Calculated properties

DFT (r2SCAN) gives an N dangling bond (backed by two Si) with added H near the interface of nitrided SiO2 on Si(110) (0.2 Å deep in Si, measured from interface 2) (remark: one site in one model; shallow levels aren't counted; a lower structure may be missing) a stable charge state throughout the Si band gap of 0.00 e.